Calculated properties

GGA-PBE predicts that the orthorhombic indium monosulfide (001) surface (space group Pnnm, #58) (d_slab = 3.9 Å) has an IP of 5.75 eV.